DFT results

PET-OMat-S (machine-learned potential) gives SnWO5 (Cc) a volume of 13 Å³/atom.
RPBE gives InSi2VO8 (No. 119) a volume of 11 Å³/atom.
Tersoff (force field) gives SiGe3 (P-4m2) (+1.2% biaxial strain in the (001) plane) a volume of 22 Å³/atom.
DFT-PBE predicts that LaFe2Al10 (No. 63) has a volume of 16 Å³/atom.
MACE-MPA-0 (machine-learned potential) predicts that CoMn (R-3m) has a volume of 11 Å³/atom.
DFT-PBE gives LiAuO (No. 70) (at a pressure of 10 GPa) a volume of 12 Å³/atom.
DFT-PBE gives HfSnSi2O8 (No. 3) (+2% (010) biaxial strain) a volume of 12 Å³/atom.
DFT-PBEsol gives MnFe3 (No. 221) (remark: doubtful) a volume of 10 Å³/atom.